Formula, System, Theory, Remark, Result
Si(110) surface with each topmost Si atom bonded to one H atom, "etch step (*Si)(*SiH)SiF2 + HF(g) + H2O(g) → (*Si)SiF3 + *SiH2 + H2O(g) (HF breaking the Si-Si chain bond, with H2O as the proton's relay; once the site has reacted with 1 HF), simulation box with 1.25 nm² in-plane area", HSE06-D3(BJ)//r²SCAN+rVV10 with a CCSD(T) cluster correction, r2SCAN+rVV10 missed its lab check on barriers; a lower path may exist, E(TS) − E(adsorbed reactants) 1.68 eV; saddle-point energy relative to the separated-reactant asymptote 1.00 eV; reverse barrier from the adsorbed products 1.85 eV
amorphous SiO2 with 4.1 OH per nm², "reaction O-H* + MoCp2H2 → O-MoH2(C5H5)* + CpH (MoCp2H2 = bis(cyclopentadienyl)dihydridomolybdenum), 1.45 nm² cell", optB88-vdW//r²SCAN+rVV10, r2SCAN+rVV10 missed its lab check on barriers; one patch of a glass that a learned potential made; the adsorbed and transition states count from slightly different forms of the surface; the reference surface relaxed to a lower form; the slab has a lower form, "ETS − EIS, with the adsorbed state as initial state (IS) 1.08 eV"